Simulation summary

According to r²SCAN, a Ga atom (bonded to 4 O; 3.95 Å from the defect) at interstitial H (charge -1; as a hydroxyl; nearest metals Ga at 2.4 Å, Zn at 2.5 Å, In at 2.5 Å, Zn at 3.0 Å and In at 3.0 Å) in InGaZnO₄ in a low-density amorphous state at 4.75 g/cm³ (remark: not checked against measurements; a learned potential made the glass; it may ionize in a larger cell; metals trap two of the electrons, and in HSE06 such forms are almost never as stable as charge +1; without the cell's charged background, about 0.2 eV higher per unit of positive charge; with the core hole its sign may differ) has an initial-state Ga 1s core-level shift (CLS) from the mean Ga binding energy in the defect-free film of 0.32 eV and a Ga 1s BE shift (initial state only, same atom, defective minus pristine) of -0.13 eV.